crystal, space group, system, method, result
ordered Cd₀.₂Zn₀.₈O, "P3m1, no. 156", -, r²SCAN, mass density 6.23 g/cc; energy relative to competing phases 21 meV/atom; cohesive energy of the solid 3.66 eV/atom; DOS(E_F) 0.04 per eV per atom
Fe₄ErGe₂, "P4₂/mnm, no. 136", -, r²SCAN, mass density 8.47 g/cc; energy relative to competing phases 63 meV/atom; DOS(E_F) 0.49 per eV per atom
Fe₂BiSbO₆, "Cmc2₁, no. 36", transition: Néel, HSE06 fit to orders, MFA antiferromagnetic ordering temperature T_N by total-energy mapping with the HSE06 hybrid functional 566 K; Curie-Weiss temperature from HSE06 energy mapping -660 K; magnon band width W_mag (HSE06 fit to spin configurations) 59 meV; magnon speed from a fit to HSE06 energies of magnetic configurations 23.8 km/s
Au₃PdNi, "Cm, no. 8", -, GGA-PBEsol, shear elastic modulus 43 GPa; modulus of elasticity 121 GPa